Computed values

r2SCAN+rVV10 predicts that the reaction Ta-O + HBr → Ta-Br + H-O of one molecule with one Ta-O bond in vitreous Ta2O5 (attack on Ta bonded to 5 O, cleaving one typical 1.81 Å bond to O that bridges 2 Ta at 141°) (remark: this method missed its lab check on reaction energies; a learned potential made the glass; other bonds change too; the search is unsure in glasses with a metal; the molecule splits at another bond first; the attacked bond doesn't fully break; the search may have missed a lower form) has a change in Gibbs free energy on reaction at 1 bar per gaseous species and 25 °C of 1.87 eV, a change in Gibbs free energy on reaction at 1 bar per gaseous species and 400 °C of 2.50 eV and a change in Gibbs free energy on reaction at 1 bar per gaseous species and 900 °C of 3.31 eV.